With r2SCAN+rVV10, we obtain for SnIr₂O₆ in P3̄1m (remark: the magnetic order is undecided) a magnetic moment of 0.22 μB per atom.

With r²SCAN, we obtain for Au₂S (digold sulfide) in Pn3̄m a magnetic moment of 0.00 μB per atom.

Calculations on orthorhombic perovskite MgTiO3 in Pnma with r²SCAN yield a magnetic moment of 0.00 μB per atom.

Calculations on LuAlB₄ in Cmmm with r2SCAN+rVV10 yield a magnetic moment of 0.00 μB per atom.

With r²SCAN, we obtain for CaYIO₆ in P3̄1c a magnetic moment of 0.00 μB per atom.

With r2SCAN+rVV10, we obtain for B6P in R-3m a magnetic moment of 0.00 μB per atom.

Calculations on TiCu3Al2 in P-3m1 with r²SCAN yield a magnetic moment of 0.00 μB per atom.

Calculations on cubic aluminium antimonide with HSEsol yield a magnetic moment of 0.00 μB per atom.

With HSE, we obtain for Zr8Mo4SbO20(PO4)7 in P1 a magnetic moment of 0.00 μB per atom.

With r²SCAN, we obtain for Y₁₆Ru₁₅SbO₄₈ in P1̄ (remark: the magnetic order is undecided) a magnetic moment of 0.16 μB per atom.

With r²SCAN, we obtain for Sr3Pd4P4 in Pmmm a magnetic moment of 0.00 μB per atom.

Calculations on SnGe₇O₁₆ in Pmmm with HSE yield a magnetic moment of 0.00 μB per atom.